{"formula": "Ag3Pd3Sn2", "sg": "P-6m2, no. 187", "xc": "DFT (PBEsol)", "formation energy from the elements [eV/atom]": -0.3}
{"formula": "Ru2Al3", "sg": "P63/mmc, no. 194", "xc": "DFT (PBE)", "formation energy from the elements [eV/atom]": -0.2}
{"formula": "MoPtSe4", "sg": "Cmmm", "xc": "SevenNet-l3i5 (machine-learned potential)", "formation energy from the elements [eV/atom]": -0.2}
{"formula": "Sn2GeSiO8", "sg": "Cmm2, no. 35", "xc": "DFT (PBEsol)", "formation energy from the elements [eV/atom]": -2.0}
{"formula": "NaAgClBr", "sg": "R3m, no. 160", "xc": "PBE+D3", "formation energy from the elements [eV/atom]": -1.2}
{"formula": "BaMnGa4O8", "sg": "Imm2, no. 44", "xc": "PBE+U", "formation energy from the elements [eV/atom]": -2.4}
{"formula": "Pb4SSeTe2", "sg": "Pm, no. 6", "xc": "PET-OMAD-S (machine-learned potential)", "formation energy from the elements [eV/atom]": -0.4}
{"formula": "ZrSiGe2", "sg": "P3m1", "xc": "DFT-LDA", "formation energy from the elements [eV/atom]": 0.3}
{"formula": "SnZnSe2", "sg": "P-6m2, no. 187", "xc": "rev-vdW-DF2", "remark": "doubtful: it includes the strain energy of another functional's geometry", "formation energy from the elements [eV/atom]": -0.4}
{"formula": "SrCaSn2O6", "sg": "P4/mmm, no. 123", "xc": "DFT (PBEsol)", "formation energy from the elements [eV/atom]": -2.2}
{"formula": "GeSn4C", "sg": "P3m1, no. 156", "xc": "vdW-DF-cx", "formation energy from the elements [eV/atom]": 0.5}
{"formula": "Pt4SiGe3", "sg": "Pm", "xc": "MS2", "remark": "doubtful: it includes the strain energy of another functional's geometry", "formation energy from the elements [eV/atom]": -0.5}
{"formula": "Zr2FePt3", "sg": "R-3m", "xc": "DFT (PBEsol)", "formation energy from the elements [eV/atom]": -0.7}
{"formula": "Bi3V3N8", "sg": "Pm, no. 6", "xc": "DFT (PBE)", "formation energy from the elements [eV/atom]": 0.0}
{"formula": "ZnSiPSb", "sg": "Pmm2, no. 25", "xc": "DFT (PBE)", "formation energy from the elements [eV/atom]": 0.0}
{"formula": "Tm2Ni7AsP3", "sg": "Pmn21, no. 31", "xc": "DFT (PBE)", "formation energy from the elements [eV/atom]": -0.8}
{"formula": "ordered In0.5Al0.5Sb", "sg": "Pmc21, no. 26", "xc": "PET-OMAD-S+D3(BJ) (machine-learned potential)", "formation energy from the elements [eV/atom]": 0.0}
{"formula": "ordered WGe0.5Si1.5", "sg": "Cmmm, no. 65", "xc": "r2SCAN meta-GGA", "formation energy from the elements [eV/atom]": -0.2}
{"formula": "Hf2ZrTiSi4", "sg": "Pm", "xc": "PET-MAD-S 1.6 (machine-learned potential)", "formation energy from the elements [eV/atom]": -0.9}
{"formula": "Bi3Ta2N3O4", "sg": "I-4m2, no. 119", "xc": "DFT (PBEsol)", "formation energy from the elements [eV/atom]": -1.0}
{"formula": "Pb4SSe3", "sg": "Pmm2", "case": "started as Pmm2", "xc": "PET-MAD-S 1.6 (machine-learned potential)", "remark": "doubtful: it includes the strain energy of another functional's geometry", "formation energy from the elements [eV/atom]": -0.7}
{"formula": "Nd7Ni5In6Ge3", "sg": "P-6, no. 174", "xc": "DFT (PBE)", "formation energy from the elements [eV/atom]": -0.6}
{"formula": "MgCd2Sn3O6", "sg": "P3m1, no. 156", "xc": "RPBE", "remark": "doubtful: it includes the strain energy of another functional's geometry", "formation energy from the elements [eV/atom]": -1.0}
{"formula": "Sc2SeTe2", "case": "nanosheet", "xc": "PET-OMat-S (machine-learned potential)", "formation energy from the elements [eV/atom]": -1.3}
{"formula": "CGeSi", "sg": "P3m1, no. 156", "xc": "RPBE", "formation energy from the elements [eV/atom]": 0.4}
{"formula": "MgCd2Zn2S5", "sg": "C2/m", "xc": "MACE-MPA-0 (machine-learned potential)", "formation energy from the elements [eV/atom]": -0.7}
{"formula": "W2O3S3", "sg": "Cmm2", "xc": "DFT-LDA", "remark": "doubtful: it includes the strain energy of another functional's geometry", "formation energy from the elements [eV/atom]": -1.2}
{"formula": "Ni4GeSi3", "sg": "R3", "xc": "DFT (PBE)", "remark": "doubtful: it includes the strain energy of another functional's geometry", "formation energy from the elements [eV/atom]": -0.3}
{"formula": "InAlAsSb", "sg": "R3m, no. 160", "xc": "DFT (PBE)", "formation energy from the elements [eV/atom]": -0.2}
{"formula": "CdZnV2O7", "sg": "Ima2, no. 46", "xc": "PBE+U", "formation energy from the elements [eV/atom]": -2.0}
{"formula": "YScInN3", "sg": "I4mm", "xc": "DFT (PBEsol)", "formation energy from the elements [eV/atom]": -1.2}
{"formula": "BaSrHf2Pt4Bi4", "sg": "R3m, no. 160", "xc": "DFT (PBE)", "remark": "doubtful: it includes the strain energy of another functional's geometry", "formation energy from the elements [eV/atom]": -0.7}